Computed values

Ag at the (10-12)[1-210] symmetric tilt grain boundary in hcp Ru (one solute atom per 0.69 nm²) was studied in r²SCAN (remark: not checked against measurements), where its free-surface segregation energy from a substitutional site in bulk Ru (negative if bound) (solute at its most stable site on either fracture surface) equals -2.51 eV.